| Crystal | System | Functional | Remark | Base-10 logarithm of the relative uptake rate on bare silicon versus Si2N2O at 400 °C | Base-10 logarithm of the relative uptake rate on bare silicon versus Si2N2O at 500 °C |
|---|---|---|---|---|---|
| bare Si(100), with buckled dimers (p(2×2)) versus amorphous Si2N2O with 1.7 NH2, 3.4 OH and 3.4 NH per nm² | initial uptake of Ge2H6 with no inhibitor, precursor at 10 Pa | transition-state theory on rev-vdW-DF2//r2SCAN+rVV10 (no better than guessing on published processes) | this method missed its lab check on sticking probabilities; first steps on ideal surfaces, not a film's selectivity; one patch of a glass that a learned potential made; the slab has a lower form; this approach missed its lab check on selectivity; uptake on Si2N2O is rough | 13.7 | 11.4 |